Hf3TaC4 (Cmmm) by MACE-MPA-0 (machine-learned potential) -> volume 12 Å³/atom
PbCd3Se3Te (Pmm2), -3% biaxial strain in the (010) plane by r2SCAN -> maximum distance from Se to its first-shell neighbors 2.989 angstrom, strain perpendicular to the (010) plane 3.919 %
Mg2HgZn2Te5 (R3m) by PBEsol -> stiffness matrix element C13 27.74 GPa, stiffness matrix element C33 74.68 GPa, stiffness matrix element C44 12.26 GPa, Poisson's ratio from the Hill-averaged bulk and shear moduli 0.337, longitudinal acoustic velocity (polycrystalline average) 3.391 km s⁻¹, shear sound speed (polycrystalline) 1.680 km s⁻¹
TaV3Ge2C2 (P3m1) by PBEsol (remark: without LO-TO splitting) -> highest-frequency Γ mode without LO–TO splitting 695 cm⁻¹
LaZrNi2Ge2 (P-3m1) by PBEsol -> volume 18 Å³/atom
BaAg2GeSSe3 (P1), -2% uniaxial strain along [100] by PBEsol (remark: doubtful: the gap is so narrow that the bands may be crossed or inverted) -> theoretical minimum direct energy gap 0.120 eV
ordered SnS1.75Se0.25 (R3m), 3 GPa by r2SCAN -> lowest ω_opt(Γ) (< 0 if imaginary) 60.19 cm⁻¹, κl,avg (300 K) 7.114 W/m-K, κph(300 K) perpendicular to the c axis 6.930 W/m-K, c-axis lattice thermal conductivity at 300 K 7.482 W/m-K, direction-averaged lattice contribution to the thermal conductivity at 300 K with every element isotopically pure 7.255 W/m-K
Ga4AlAs2N3 (P1) by rev-vdW-DF2 (remark: doubtful: it includes the strain energy of another functional's geometry) -> mixing energy relative to Ga4AlN5 and Ga4AlAs5 in the I-4 structure 194.2 meV/atom
α-zinc pyrovanadate, +1% (001) biaxial strain by r²SCAN0 -> theoretical band gap Eg 5.1 eV
rock salt magnesium selenide (Fm-3m), 4.5 GPa by PBEsol (remark: without LO-TO splitting) -> highest-frequency Γ mode without LO–TO splitting 225 cm⁻¹
Ba2HFCl2 (P-4m2) by optB88-vdW -> formation energy from the elements -2.9 eV/atom
PtPdAgGa (Cmm2) by BEEF-vdW -> electronic density of states near the Fermi level (within about 0.4 eV) 0.300 states/eV per atom
AsF4 (P1), 4.5 GPa by vdW-DF-C09 -> volume 11 Å³/atom
Zr2AuAl3 (R-3m) by GAM -> volume 18 Å³/atom
HfTi2S3Se2Te (Cm) by rVV10 -> theoretical band gap Eg 0.0 eV
15R-zinc sulfide, -0.8% (0001) biaxial strain by r2SCAN -> theoretical band gap Eg 2.8 eV [measured: ZnS (sphalerite, F-43m): band gap 3.8 eV (p-type)]
KAgTiF6 (P312) by PBEsol -> G_Hill 7.97 GPa, Young's modulus (Voigt–Reuss–Hill average) 21.42 GPa, stiffness matrix element C11 48.48 GPa, stiffness matrix element C12 34.86 GPa, stiffness matrix element C13 14.32 GPa
PdS2Cl6 (P-1), at 3 GPa by HSE12 -> theoretical band gap Eg 3.2 eV
Au4AgSn3 (Pmm2), +1% uniaxial strain along [001] by PBEsol (remark: without LO-TO splitting) -> highest-frequency Γ mode without LO–TO splitting 177 cm⁻¹
RbCsI2S6 (Pm) by r2SCAN -> volume 33 Å³/atom
rhombohedral double perovskite Ba2BiSbO6, 2 GPa by HSE06 -> theoretical band gap Eg 2.9 eV
ZrTaNb2 (Fm-3m) by r2SCAN -> formation energy from the elements 0.1 eV/atom
Au2SnBr6 (R-3), 4 GPa by optB88-vdW -> volume 26 Å³/atom
Zr4SbC2As (P-6m2) by PET-OMAD-S (machine-learned potential) -> G_Hill 83.40 GPa, Young's modulus (Voigt–Reuss–Hill average) 210.4 GPa, stiffness matrix element C11 225.1 GPa, stiffness matrix element C12 95.10 GPa, stiffness matrix element C13 107.1 GPa, stiffness matrix element C33 257.1 GPa
CoPt3Al4 (R3), 6 GPa by r²SCAN-L -> volume 14 Å³/atom
Ca2ZnO3 (C2/m) by r2SCAN -> ρ 4.349 g/cm3, mean nearest-neighbour distance 2.257 angstrom, unit-cell parameter a 5.674 angstrom, lattice parameter b 9.848 angstrom, lattice constant c 5.614 angstrom, ∠(a, c) of the conventional cell 109.6 °
C54 titanium digermanide (Fddd), -0.5% uniaxial strain parallel to [001] by PET-OMAD-S (machine-learned potential) (remark: without LO-TO splitting) -> highest-frequency Γ mode without LO–TO splitting 317 cm⁻¹
ordered Sn0.25Si0.25Ge0.5 (R3m), 0.5 GPa by rSCAN -> electronic density of states near the Fermi level (within about 0.2 eV) 0.022 states/eV per atom
InAl2PAs2 (P3m1), +2% [0001] uniaxial strain, lateral dimensions fixed by GFN1-xTB (tight binding) -> E_strain 3.045 meV/atom, applied uniaxial stress (σ > 0 for tension) 2.121 GPa
NbV2S6 (R-3) by r²SCAN+rVV10 (remark: doubtful; without LO-TO splitting) -> highest-frequency Γ mode without LO–TO splitting 376 cm⁻¹
ordered Sc0.5Al0.5N (P4/mmm), +1.2% (001) biaxial strain by SCAN -> theoretical band gap Eg 1.2 eV
ordered Cd0.25Zn0.75O (P-4m2) by LDA+U -> directional harmonic mean hole mass ⟨1/mh*⟩⁻¹ 0.425 m_e